Simulation summary

Calculations on AgCuBi in I4/mmm with DFT-LDA (remark: without LO-TO splitting) yield a highest-frequency Γ mode without LO–TO splitting of 193 cm^-1.